Q: What does HSE06 give for rhombohedral Ba2PbHfO6 (barium lead hafnium oxide) in R-3, rhombohedral?
A: The formation energy from the elements is -2.57 eV atom⁻¹.

Task: estimate the HSE06 result for cubic MgSiF6 (magnesium hexafluorosilicate) in Fm-3m, cubic.
Answer: calculated VBM–CBM gap 10.02 eV

Task: estimate the r²SCAN result for MgVPt2 in P4/mmm.
Answer: width of the energy window where the principal components of Re ε differ in sign 0.00 eV, chroma C* 3, L* colour parameter 82, colour coordinate a* -2, b* value 2 and plasma energy (minimum over polarisation directions) 3.10 eV

Q: What does HSE06 give for schafarzikite-type MgSb2O4?
A: The calculated smallest direct band-gap energy E_g,dir is 3.34 eV.

Q: What does r²SCAN give for orthorhombic Ba-Pd-Bi compound Ba2PdBi4 in Amm2, orthorhombic?
A: The calculated VBM–CBM gap is 0.00 eV.

Q: What does r2SCAN+rVV10 give for beta-gallium oxide in C2/m, monoclinic?
A: The theoretical density is 5.98 g/cm³, the signed distance to the hull of all other phases (positive above) is -367 meV atom⁻¹ and the cohesive energy (E_coh) is 5.07 eV atom⁻¹.
As measured, Ga2O3 (C2/m) has a density of 5.88 g/cm³ (beta) and a cohesive energy of 4.94 eV per atom (heats of formation).

Q: What does r²SCAN give for tetragonal MgBeAs (magnesium beryllium arsenide) in P4/nmm, tetragonal?
A: The total magnetic moment per atom is 0.00 μB per atom.

Q: What does r²SCAN give for tetragonal Zr-Co-Cu compound Zr5Co3Cu in I4mm, tetragonal?
A: The atomic volume is 17.5 Å³ per atom.